Simulation summary

According to GGA-PBE, GeSiO$_4$ [C2] (remark: doubtful) has a hole mass (harmonic mean over directions) of 4.405 m_e.

At the GGA-PBE level, ScYAl$_2$O$_6$ [P4/mmm] shows a hole mass (harmonic mean over directions) of 0.701 m_e.

At the LDA level, NiPS$_3$ [C2/m] ((001) biaxial strain, ε = +0.5%) shows a volume of 17.1 Å³ per atom.

According to MACE-MPA-0 (machine-learned potential), BaB$_6$ [Pm-3m] has a lowest optical phonon at the zone centre (negative if imaginary) of 186.4 cm⁻¹.

At the GGA-PBEsol level, NaBiS$_2$ [I4$_1$/amd] ((001) biaxial strain, ε = +2%) shows a strain normal to the (001) plane of -0.766 %.

At the GGA-PBEsol level, ScPb2NbO6 [Amm2] shows a volume of 13.7 Å³ per atom.

According to GGA-PBEsol, Ir$_5$B$_4$ [P6$_3$/mmc] ((0001) biaxial strain, ε = +2%) has a density of states within about 0.4 eV of the Fermi level of 0.404 states/eV per atom and a mean in-plane stress, positive in tension of 6.018 GPa.

At the GGA-PBEsol level, Rb$_2$GeSe$_3$ [C2/m] ((001) biaxial strain, ε = +3%) shows a longest distance from Ge to its first shell of neighbours of 2.442 Å and a strain normal to the (001) plane of -1.734 %.

At the PBE+D2 level, brucite-type H$_2$CoO$_2$ (remark: doubtful: it includes the strain energy of another functional's geometry) shows a formation energy of -0.83 eV per atom. Experimentally, it has a formation enthalpy of -541.8 kJ/mol (298 K).

At the GGA-PBEsol level, Ba$_3$Zr$_2$HfO$_9$ [P4/mmm] (remark: doubtful) shows a hole mass (harmonic mean over directions) of 1.211 m_e.

According to GGA-PBEsol, SnHfSiO6 [P2] (-1% uniaxial strain along [010]) has an energy relative to the unstrained cell of 0.227 meV/atom and a uniaxial stress, positive in tension of -0.370 GPa.

At the GGA-PBEsol level, BaSnHf$_2$O$_6$ [Pmm2] shows an electron effective mass of 0.88 electron masses.

According to LDA, Ru$_3$Cu$_4$Al$_3$ [Pm] (at a pressure of 2.5 GPa) has a calculated band gap of 0.00 eV.

At the revPBE level, GaAl$_2$Bi$_3$ [P3m1] (constrained to the GaAl$_2$Sb$_3$ lattice) (remark: doubtful: so small a gap may close between the k-points) shows a calculated band gap of 0.02 eV.

According to GGA-PBEsol, Mg$_2$Zn$_3$S$_4$Se [R3m] (+4.5% uniaxial deformation along [11-20], cell otherwise fixed) has an electron effective mass of 0.17 electron masses.

According to GGA-PBE, K2BiNbO6 [Fm-3m] has a volume of 14.4 Å³ per atom.

At the GGA-PBEsol level, rhombohedral Bi [R-3m] ((0001) biaxial strain, ε = -0.5%) shows a lowest optical phonon at the zone centre (negative if imaginary) of 67.81 cm⁻¹.

At the GGA-PBE level, Sr$_2$GaMnO$_5$F [Pmmm] (remark: not the ground state; doubtful) shows a density of states within about 0.2 eV of the Fermi level of 0.096 states/eV per atom and a spin polarisation near the Fermi level of 72.33 %.

At the LDA level, Mg$_6$O$_5$S [P2/m] (ε_[010] = -1.5%, uniaxial) shows an electron effective mass of 0.31 electron masses.

According to MACE-MPA-0 (machine-learned potential), Re$_3$Ir$_5$ [Pmm2] (remark: without LO-TO splitting) has a highest zone-center phonon of 180 cm⁻¹.

At the rev-vdW-DF2 level, PbSiCSn [P3m1] shows a volume of 21.5 Å³ per atom.

At the LDA level, NiAs-type MoN (ε_[1-100] = -1.5%, uniaxial) shows a density of states within about 0.2 eV of the Fermi level of 0.472 states/eV per atom and a mean Fermi velocity of 6.929 10⁵ m/s.

At the HSE06+D3(BJ) level, CdZnSeTe [P3m1] shows a calculated band gap of 1.56 eV.

At the GGA-PBEsol level, a 2D sheet of InTe (constrained to the InSe lattice) shows a calculated band gap of 1.52 eV.